Simulation summary

Calculations on a copper dopant on a gallium site in CuAu-I ordered In0.5Ga0.5As (P-4m2) (spin-polarized, total moment 1 μB at charge state -1 and 0 μB at charge state -2) with DFT-HSE06 yield a generalised configuration coordinate offset ΔQ between the -1 and -2 charge states of 2.27 amu^½ Å and a largest atom displacement on changing charge state, -1/-2 of 0.07 angstrom.